First-principles data

| compound | symmetry | system | functional | remark | result |
|---|---|---|---|---|---|
| monoclinic BrGa2ITe2 | Cm | - | r²SCAN+D3(BJ) | - | cell parameter a 15.43 Å; b-axis length 4.124 Å; lattice parameter c 7.202 Å |
| LaYAl2O6 | Imm2 | - | r²SCAN | - | avg. distance from Y to its 12 NNs 2.657 Å |
| orthorhombic Br3ClCs2Mg | Immm | - | MS2 | doubtful: it includes the strain energy of another functional's geometry | mixing enthalpy with respect to I4/mmm Cs2MgCl4 and I4/mmm Cs2MgBr4 -3.750 meV atom⁻¹ |
| Au6Ag2Zn3 | C2/m | (100) surface, 13.9 Å film | HSE06 | - | calculated band gap 0.00 eV |